First-principles data

formula; space group; case; method; remark; result
orthorhombic PdRh5Mn6; Cmmm; (010) facet, t_film = 6.4 Å; HSE06; -; theoretical band gap 0.00 eV
cubic ordered Ta0.25Nb0.75Ni4Al; P-43m; -; PET-OMat-S (machine-learned potential); doubtful: the cell and its end members may not have kept one structure; energy of mixing from NbNi4Al and TaNi4Al in the F-43m structure -0.187 meV/atom
trigonal Nb2ZrBaO8; P-3m1; -; PBEsol; without LO-TO splitting; top optical phonon 936 cm⁻¹
orthorhombic Al3PtTaTi; Amm2; Ni at the Pt position (NiPt), 1/6 substitution; r2SCAN; -; substitution energy 1.25 eV